Simulation summary

Calculations on tetragonal O6PbSn2Sr (P4/mmm) with GGA-PBE yield a lowest zone-centre optic mode frequency (negative when imaginary) of -88.28 cm⁻¹.
Calculations on orthorhombic Ag2O2Pd (Immm) (8 GPa) with PET-OMat-S (machine-learned potential) yield a lowest zone-centre optic mode frequency (negative when imaginary) of 28.47 cm⁻¹.
With PET-OMat-S (machine-learned potential), we obtain for Ni3O4 (Fd-3m) (+3% biaxial strain in the (001) plane, other dimensions held) a lowest zone-centre optic mode frequency (negative when imaginary) of 79.86 cm⁻¹.
With SevenNet-l3i5 (machine-learned potential), we obtain for rhombohedral CuInTe2 (copper indium telluride) (R-3m) a lowest zone-centre optic mode frequency (negative when imaginary) of 35.33 cm⁻¹.
With GGA-PBE, we obtain for cubic LaH3 (lanthanum trihydride) (Fm-3m) (under uniaxial strain of +1% in the [110] direction, other dimensions fixed) (remark: doubtful) a lowest zone-centre optic mode frequency (negative when imaginary) of 215.1 cm⁻¹.
With GFN1-xTB (tight binding), we obtain for trigonal NbPtS2Se2 (P3m1) (remark: doubtful: it relaxed to a cell whose proportions differ from the given one's by over 8%) a lowest zone-centre optic mode frequency (negative when imaginary) of -86.23 cm⁻¹.
With MACE-MPA-0 (machine-learned potential), we obtain for cubic Ca2HfO6Zr (Fm-3m) a lowest zone-centre optic mode frequency (negative when imaginary) of -232.5 cm⁻¹.
With MEAM (force field), we obtain for γ-TiAl (P4/mmm) (+2.4% biaxial strain in the (100) plane) a lowest zone-centre optic mode frequency (negative when imaginary) of 214.9 cm⁻¹.
With Stillinger-Weber (force field), we obtain for a sheet of WMoTe4 (+1.6% biaxial strain in its plane) a lowest zone-centre optic mode frequency (negative when imaginary) of 87.42 cm⁻¹.
With PET-OMAD-S+D3(BJ) (machine-learned potential), we obtain for SnS2 (Ibam) a lowest zone-centre optic mode frequency (negative when imaginary) of 55.92 cm⁻¹.
Calculations on InScO3 (R3c) with LDA yield a lowest zone-centre optic mode frequency (negative when imaginary) of 144.5 cm⁻¹.
Calculations on monoclinic SiBr3 (hexabromodisilane) (C2/m) (sheared by +2.25% between the [100] and [010] axes) with CHGNet 0.3.0+D3(BJ) (machine-learned potential) yield a lowest zone-centre optic mode frequency (negative when imaginary) of 10.06 cm⁻¹.
With SevenNet-l3i5+D3(BJ) (machine-learned potential), we obtain for trigonal C6PbSi5 (P3m1) a lowest zone-centre optic mode frequency (negative when imaginary) of 66.31 cm⁻¹.
With PBE+D3(BJ), we obtain for orthorhombic silicon disulfide (Ibam) ((001) in-plane biaxial strain of +1.6%) a lowest zone-centre optic mode frequency (negative when imaginary) of 74.71 cm⁻¹, an average ε∞ of 4.111 and a static refractive index n(0) averaged over directions of 2.027.
Calculations on Cs2NaInCl6 (Fm-3m) with GGA-PBE yield a lowest zone-centre optic mode frequency (negative when imaginary) of 29.52 cm⁻¹, an average ε∞ of 2.819, a static refractive index n(0) averaged over directions of 1.679 and a birefringence n∥ − n⊥ relative to the optic axis of 0.000.
Calculations on α-GeTe (R3m) with SevenNet-l3i5 (machine-learned potential) yield a lowest zone-centre optic mode frequency (negative when imaginary) of 107.1 cm⁻¹.